[r2SCAN] Hf4C3 (R-3m): C11 = 415 GPa, C12 = 88.8 GPa, C13 = 70.3 GPa, C33 = 361 GPa, C44 = 47.7 GPa, C14 = 30.3 GPa
[r2SCAN] PtCu2Zn (Pmmn): hyperbolic bandwidth = 0.00 eV, mean interband ε″ (800–2500 nm) = 34